Calculated properties

Q: What does r2SCAN give for the Ca<sub>3</sub>Ni<sub>2</sub>Ga<sub>3</sub>(0 1 0) surface (space group C2/m) (6.1 Å thick film)?
A: The surface energy γ is 1.3 J m⁻².

Task: estimate the PBEsol+DMFT result for a (001) surface slab of Ta<sub>2</sub>W<sub>3</sub> (~8 Å thick ({100} of the parent cubic lattice), outermost W replaced by Nb).
Answer: maximum long-time d-shell magnetic moment in the paramagnetic phase 0.255 μ_B, maximum equal-time d-shell moment 1.819 μ_B and quasiparticle mass enhancement factor m*/m<sub>b</sub> 1.133

Task: estimate the rVV10 result for a 2D form of CdMn<sub>2</sub>Br<sub>6</sub> (space group P-31m) (1-layer).
Answer: ionization potential 6.2 eV

Q: What does r²SCAN+SOC give for the neutral Ga self-interstitial in In<sub>3</sub>Ga<sub>3</sub>AsSb<sub>5</sub> (space group Cm) (36-atom supercell)?
A: The electronic density of states near the Fermi level (within about 0.4 eV) is 0.137 states/eV per atom.

Q: What does HSE06 give for the Ti<sub>2</sub>TaRh<sub>3</sub>(1 1 0) surface (space group P4/mmm) (8.2 Å thick film) (remark: doubtful: it includes the strain energy of another functional's geometry)?
A: The surface energy γ is 2.2 J m⁻².

Q: What does r²SCAN+D3(BJ) give for a Bi substitutional on Nb (next to 3 S and 3 Se) in ordered NbSnS<sub>3.5</sub>Se<sub>0.5</sub> (space group P3m1) (1/6 substitution)?
A: The substitution energy is 3.0 eV.

Q: What does PET-OMat-S (machine-learned potential) give for a Cu substitutional on Ni in Ru<sub>4</sub>NiAl<sub>5</sub> (space group P4/mmm) (1/4 substitution)?
A: The substitution energy is 0.6 eV.

Task: estimate the SevenNet-l3i5 (machine-learned potential) result for Sc<sub>3</sub>Zr<sub>2</sub>N<sub>4</sub> (space group R-3m) (remark: without LO-TO splitting).
Answer: maximum zone-center phonon frequency (no LO-TO splitting) 509 cm^-1